Formula	System	Theory	Remark	Band position (harmonic approximation) [cm^-1]
Si(001)-(2×1) surface terminated with hydrogen except at the reaction site	band of the scissor of SiH2 bonded to C and Ge (one mode per cell) at the reacting site after the step SiH3CH3(g) → SiH2CH3* + H* (at the two atoms of one dimer (bare Ge and bare Ge)), 2.4 nm² surface cell	PBEsol	the product may have lower forms	887